With r2SCAN, we obtain for a complex of hafnium incorporated on the lanthanum sublattice and nitrogen incorporated on the oxygen sublattice in A-La2O3 (charge -2, at a 4-fold site of O, C1 but nearly Cs symmetry) a bond length r(N–Hf) in the defect centre of 2.017 angstrom and a net μ_spin of 0 Bohr magnetons.